According to r²SCAN on HSE06 geometries, Si on Hf's site next to a vacancy of O in HfSiO4 (I41/amd) (charge +1, spin 1/2, about Cs symmetry, nucleus: O with 2 Si at 1.65 to 1.98 Å and 1 Hf at 2.25 Å, 3.98 Å from the atom with the most spin) (remark: this charge is never the stable one; in a test radical the isotropic part was over 25% off the all-electron value) has an isotropic ¹⁷O hyperfine coupling a of -7.61 MHz and an axial ¹⁷O hyperfine coupling b (A∥ = a + 2b) of -1.15 MHz.

At the r²SCAN ΔSCF on r²SCAN+rVV10 geometries level, a C atom (in C6H18N3Ti; bonded to 3 H and N; one of 6 alike) of the adsorbed product of the step O-H* + Ti(NMe2)4 → O-Ti(NMe2)3* + HNMe2 on surface-hydroxylated bixbyite-structured Y₂O₃(111) bearing 3.1 bridge-bonded OH per nm² (coverage 0.52 per nm²) (remark: its lab check passed, but had no case like this; the product may have lower forms) shows a core-level C 1s binding energy (from the vacuum level of the adsorbate-free surface, calibrated to one measured line) of 289.82 eV.

According to DFT (r2SCAN), an In atom (bonded to 6 O; 3.34 Å from the defect) at interstitial H (charge -1; as H on metal; nearest metals Zn at 1.8 Å, In at 2.0 Å, In at 3.3 Å, In at 3.3 Å and In at 3.4 Å) in amorphous In-Zn-O with In:Zn = 5:1 (remark: such values missed their lab check, which had only other elements; a learned potential made the glass; usually not the lowest form at this charge) has a quadrupole coupling C_Q of ¹¹⁵In of -325 MHz and a field-gradient asymmetry η of 0.37.

At the hybrid DFT (HSE06) level, the Nb_Hf-Sn_Hf complex in m-HfO₂ (charge 0, spin 1/2, about C1 symmetry, nucleus: Nb with 7 O at 1.98 to 2.27 Å, part of the defect and with the most spin) (remark: transition-metal guests' couplings missed their lab check; the orbital term is left out, and may be large) shows an axial ⁹³Nb hyperfine coupling b (A∥ = a + 2b) of 110 MHz.

According to PBEsol on r²SCAN geometries, vacancy-mediated bismuth diffusion in AlRu (Pm3̄m, #221) (on Ru's site, paired with a vacancy of Ru, rich limits set by the pure elements or spontaneous vacancies, ignoring other compounds) (remark: the same calculation in r2SCAN missed its lab check; may not be converged with the cell's size; an upper bound; diffusion in real samples may be far faster) has an activation energy of diffusion with equilibrium vacancies (Ru-rich) of 4.02 eV and an activation energy of diffusion with equilibrium vacancies (Al-rich) of 2.77 eV.

According to CCSD(T)//ωB97X-D3(BJ), the gas-phase dissociative ionization e⁻ + SH(NMe2) → SH + NMe2⁺ (rearranged) + 2 e⁻ (remark: not checked against measurements) has a thermochemical threshold energy at 0 K of 8.26 eV.

At the transition-state theory on r²SCAN+rVV10 level, the reaction Hf-O + H2 → Hf-H + H-O of one molecule with one Hf-O bond in amorphous Hf2Si2O5N2 (at one 2.11 Å bond picked for a low product, with the attacked Hf bonded to 4 O and 2 N, and the leaving O to 3 Hf at angles of 91° and 122° to the bond) (remark: not checked against measurements; a learned potential made the glass; may be several orders of magnitude too high; the search is unsure in glasses with a metal; no tunnelling or back reaction) shows a log10 of the rate constant in s⁻¹ (once the molecule is beside the bond, 25 °C) of 5.2 and a log10 of the rate per bond in s⁻¹ (in equilibrium with the gas at 1 bar, 25 °C) of -17.8.

At the rev-vdW-DF2 level, an ordered monolayer of the amine C4H11N (R-NH2 → RNH2*, R = butyl) on unmodified niobium (110) (remark: not checked against measurements; a small difference, which magnifies errors) shows a reaction energy per added molecule (on going from 3.72 to 4.34 per nm², negative if favourable) of -1.2 eV and a reaction energy per added molecule (on going from 4.34 to 5.21 per nm², negative if favourable) of -0.5 eV.

According to DFT (PBEsol), Cl diffusion in the Σ9 symmetric tilt grain boundary of fcc Rh with (114) boundary plane and [11̄0] tilt axis (remark: the same calculation in r2SCAN missed its lab check; may depend on the cell's width) has an activation energy in the easiest direction minus the bulk's of -1.37 eV and an activation energy in the easiest direction minus the bulk's, plus the segregation energy of -2.19 eV.

According to r²SCAN+rVV10, initially bare tetragonal SrTiO3(001), SrO-ended, after replacing 7.4 O per nm² by 2 Cl each (1.21 nm² cell) (remark: a rebuilt layer, which a real surface needn't reach; from a provisional projection) has a mean ICOHP of the intact back bonds to O before the modification (surface Ti bonded to 1 Cl of the added atoms) of -4.44 eV and a mean ICOHP of the intact back bonds to O after the modification (surface Ti bonded to 1 Cl of the added atoms) of -4.75 eV.

At the TASK level, interstitial O near the interface of amorphous HfO2 on amorphous InGaZn4O7 (2.4 Å into the amorphous HfO2 from interface 1, bonded to 3 Hf + 1 O at charge +2, bonded to 4 Hf at charge -2) (remark: one site in one model; a metastable level in HSE06; includes a wider rearrangement of the stack; the defect moves or rebonds away from this site; not converged with the cell's size; the same calculation in HSE06 missed its lab check) shows a transition level above valence band of amorphous InGaZn4O7 (0/-1) of 1.95 eV.

According to transition-state theory with Eckart tunneling on r²SCAN-D4//ωB97X-D3(BJ), the gas-phase addition MoO2Cl2 + SiH3N(CH3)2 → MoO(N(CH3)2)(SiH3O)Cl2 (remark: not checked against measurements; may be far slower at low pressure) has a log10 of the rate constant in cm³ molecule⁻¹ s⁻¹ (100 °C, high-pressure limit) of -17.8, a log10 of the rate constant in cm³ molecule⁻¹ s⁻¹ (200 °C, high-pressure limit) of -17.5, a log10 of the rate constant in cm³ molecule⁻¹ s⁻¹ (300 °C, high-pressure limit) of -17.3 and a log10 of the rate constant in cm³ molecule⁻¹ s⁻¹ (400 °C, high-pressure limit) of -17.1.

At the r²SCAN + T-matrix and Boltzmann transport level, interstitial H in AlSb (F-43m) (charge +1, no free-carrier scattering) (remark: this method missed its lab check on dopants that give free carriers; the defect's scattering is probably a little low; rough, as an atom is too loosely held to be harmonic) shows a lattice thermal conductivity at 300 K (1e17 defects/cm³) of 62.8 W/(m K), a lattice thermal conductivity at 300 K (1e18 defects/cm³) of 62.2 W/(m K), a lattice thermal conductivity at 300 K (1e19 defects/cm³) of 57.7 W/(m K), a lattice thermal conductivity at 300 K (1e20 defects/cm³) of 38.3 W/(m K) and a lattice thermal conductivity at 300 K (1e21 defects/cm³) of 16.1 W/(m K).

At the HSE06 on r²SCAN geometries level, an O atom (bonded to 1 In and 3 Zn; 2.71 Å from the defect) at an O vacancy holding two H (charge 0; as two H on metals; the missing O was bonded to 1 In and 3 Zn; nearest metals Zn at 1.9 Å, Zn at 2.0 Å, In at 2.1 Å, Zn at 2.7 Å and Zn at 2.9 Å) in amorphous In-Zn oxide (In:Zn = 1:2) (remark: such values missed their lab check; a learned potential made the glass) shows a quadrupole coupling C_Q of ¹⁷O of 2.62 MHz.

According to transition-state theory with Eckart tunneling on PW6B95-D3(BJ)//ωB97X-D3(BJ), the protolytic elimination of C₂H₆ from Al(C₂H₅)₂Cl + HCl to form Al(C₂H₅)Cl₂ in the gas phase (remark: the same calculation in ωB97M-V missed its lab check on rates) has a log10 of the rate constant in cm³ molecule⁻¹ s⁻¹ (100 °C, high-pressure limit) of -13.6, a log10 of the rate constant in cm³ molecule⁻¹ s⁻¹ (200 °C, high-pressure limit) of -13.5, a log10 of the rate constant in cm³ molecule⁻¹ s⁻¹ (300 °C, high-pressure limit) of -13.4 and a log10 of the rate constant in cm³ molecule⁻¹ s⁻¹ (400 °C, high-pressure limit) of -13.3.

At the PBEsol ΔSCF on HSE06 geometries level, an added C atom (bonded to 3 C at 1.48 to 1.56 Å; 1.0 Å into the 4H-SiC from the interface) at interstitial C (charge -1; spin moment 1 μB; 0.9 Å into the 4H-SiC from the interface) in a stack of SiO2 on 4H-SiC(1-100) (remark: atoms' shifts narrowly missed their lab check; one small model of the interface; includes a wider rearrangement of the stack; atoms move off their sites) shows an initial-state part of the C 1s shift (relative to the mean line inside the 4H-SiC without the defect) of 1.29 eV.

At the rev-vdW-DF2//r²SCAN+rVV10 level, the etch step (*N)2(*NH)Si(SH) + HF(g) + H2O(g) → (*N)2SiF(SH) + *NH2 + H2O(g) (HF breaking the Si-N back bond (to *NH), with H2O as the proton's relay) on NH₂/NH-terminated β-Si₃N₄(0001) (6.0 NH₂/nm², 6.0 NH/nm²) (1.50 nm² cell) (remark: r2SCAN+rVV10 missed its lab check on barriers; a higher saddle may lie on the way; the path runs on past a lower adduct) shows a transition-state energy (relative to the separated reactants) of 0.90 eV and a reverse barrier (from an intermediate) of 1.18 eV.

According to DFT (r2SCAN), vacancy-mediated beryllium diffusion in AlSc (Pm3̄m, #221) (on Sc's site, paired with a vacancy of Sc) has a Bader charge of Be (in the lowest state) of 0.10 e, a magnetic moment of Be (in the lowest state) of 0 μB, a relaxation volume (in the lowest state) of -21.7 Å³, a shortest Be-Al distance (in the lowest state) of 2.59 Å and a shortest Be-Sc distance (in the lowest state) of 3.34 Å.

At the r²SCAN on HSE06 geometries level, Ni on Sn's site in rutile SnO2 (P42/mnm) (charge -2, spin 1, about D2h symmetry, nucleus: Ni with 6 O at 2.08 to 2.09 Å, part of the defect and with the most spin) shows a net spin on the atom (in its Voronoi cell) of 1.706 electrons.

At the DFT (r2SCAN) level, W substituting for Si at the coincidence interface of Si-terminated CoSi2(111) with Ta-terminated WC-type TaN(0001) (one solute atom per 0.86 nm², matched at 7:12 surface cells, rotated by 10.9°, TaN strained by -2.2% and -2.2%) (remark: this method missed its lab check; an idealized interface, with no sites tried inside the TaN; may depend strongly on the coverage; the conductor would break within itself first) shows a Rice-Wang change in the work of separation per solute atom (negative if embrittling) (solute on the CoSi2 fracture surface) of -0.18 eV and a change in the work of separation per area (solute on the CoSi2 fracture surface) of -0.03 J/m².

According to r²SCAN+rVV10, the band of the antisymmetric Hf-O stretch of O bonded to two Al and Hf (mixed with the Al-O stretch of O bonded to two Al and Hf; one mode per cell) at the reacting site after the step O-H* + O-Hf(OH)3* → (O)2Hf(OH)2* + H2O (earlier: HfCl4 binds at O-H and loses Cl as HCl, then H2O replaces the grafted group's Cl with OH, releasing HCl (three times)) on hydroxylated α-Al₂O₃(0001) surface with 15.3 bridging OH groups per nm² (1.4 nm² cell) (remark: the product may have lower forms) has a mean length of the stretching bonds of 1.968 Å and a Cartesian force constant between the bond's two atoms (along the bond) of 18.0 eV/Å².

According to RPBE//r²SCAN+rVV10, the etch step (*Si)2SiCl2 → the surface without it + SiCl2(g) (SiCl2 leaving; once the site has reacted with 1 HCl) on Si0.5Ge0.5(100)-(2×1), with one Cl on each dimer atom (at the Si that starts bonded to Cl at 2.06, Cl at 2.07, Si at 2.36 and Si at 2.38 Å, whose 2.36 Å bond breaks, whose 2.38 Å bond breaks, 1.22 nm² cell) (remark: not checked against measurements; includes the strain of a crowded layer; one random arrangement of the alloy; other bonds change too) has a reaction energy (to the adsorbed products, before desorption) of 1.52 eV.

At the detailed balance with unit sticking on optB88-vdW//rev-vdW-DF2 level, atomic F adsorbed on Al-terminated NiAl(100) (remark: the same calculation in rev-vdW-DF2 missed its lab check on binding energies) shows a log10 of the desorption rate constant in s⁻¹ (200 °C) of -49.8, a log10 of the desorption rate constant in s⁻¹ (300 °C) of -38.6 and a log10 of the desorption rate constant in s⁻¹ (400 °C) of -30.8.

According to transition-state theory on PBEsol with r²SCAN+rVV10's prefactor, one Mn adatom at the A step of Zn(0001), the step with a square microfacet (remark: the same calculation in r2SCAN+rVV10 missed its lab check on barriers; the adatom is metastable, as it's lower once it enters or rearranges the surface; the prefactor is assumed, and may be tenfold off) has a rate per path of descending the step by exchange (25 °C) of 4.6e+09 s⁻¹, a rate per path of descending the step by exchange (100 °C) of 1.6e+10 s⁻¹ and a rate per path of descending the step by exchange (250 °C) of 7.1e+10 s⁻¹.

According to binary-encounter-Bethe (BEB) theory on G0W0 levels//ωB97X-D3(BJ), gaseous In(NMe2)3 (name: tris(dimethylamido)indium) (remark: not checked against measurements) has an electron energy at the peak of the ionization cross section of 74 eV.

According to rev-vdW-DF2, TaCl₅* on TaSi₂(101̄2) (Si-terminated) with 6.5 I per nm² pre-adsorbed (1.53 nm² cell) (remark: the surface itself rearranges; an adsorbed state may be short-lived; the search may have missed a lower arrangement of the layer) has a net Bader charge on the adsorbate of -0.16 e, a work function change on adsorption of 0.30 eV and a highest harmonic wavenumber of the adsorbate of 393 cm-1.

According to HSE06 ΔSCF on r²SCAN+rVV10 geometries, an O atom (in C4H8O; bonded to C, and to Si of the surface) of reacted butanal (turned into C5H11O (with CH3 from the slab, on Si)) on TMS-silylated amorphous SiO₂ with 2.1 O-SiMe3 and 2.1 OH per nm² (coverage 0.69 per nm²) (remark: its lab check passed, but had no case like this; one small patch, and a learned potential made the glass; the surface is metastable, as it has a lower form; other products may be lower) has a core-level O 1s binding energy (from the vacuum level of the adsorbate-free surface, calibrated to one measured line) of 536.51 eV and a core-level O 1s binding-energy shift (relative to the substrate's own line) of -1.03 eV.

At the RPBE ΔSCF on r²SCAN+rVV10 geometries level, a surface Co atom (bonded to 9 Co, and to O of the adsorbate; 0.1 Å above the adsorbate-free surface's top heavy atom) beside intact adsorbed H2O2 on Co(0001) (clean surface) (coverage 1.19 per nm²) (remark: at best metastable, as a reacted form is lower; about the mean of a spin-split line) shows a core-level Co 2p3/2 binding-energy shift (relative to the substrate's own line) of -0.11 eV.

At the rev-vdW-DF2 level, N2H4 adsorbed on Ru(10-15) precovered with 1.8 acac per nm² (1.69 nm² cell, acac: acetylacetonate) shows a net Bader charge on the adsorbate of 0.25 e, a work function change on adsorption of -0.16 eV and a highest harmonic wavenumber of the adsorbate of 3401 cm-1.

At the ωB97M-V//ωB97X-D3(BJ) level, an intermediate minimum on the potential energy surface for the gas-phase ligand exchange ZrCl₄ + BBr₃ → ZrBrCl₃ + BBr₂Cl (singlet, with both the old and the new bonds) (remark: not checked against measurements) shows an enthalpy at 298 K relative to the separated reactants of -25.0 kJ/mol.

At the r²SCAN+rVV10 level, the reaction O-H* + Ti(OEt)4 → O-Ti(OEt)3* + EtOH (first ligand exchange) on hydroxylated anatase TiO₂(001) with 4.7 terminal OH/nm² (1.28 nm² cell) (remark: not checked against measurements) shows an adsorption energy before reaction (negative if bound) of -2.27 eV and a reaction energy (from the separated reactants to the separated products, at the best site found) of -1.65 eV.

At the r²SCAN+rVV10 level, a C atom (in C2H6In; bonded to 3 H and In; one of 2 alike) of the adsorbed product of the step InMe3 → InMe2* + Me* on clean (110)-oriented InAs surface (coverage 0.64 per nm²) (remark: the product may have lower forms) shows a bond length C-H of 1.09 Å, a bond length C-In of 2.17 Å and a height above the adsorbate-free surface's top heavy atom of 1.8 Å.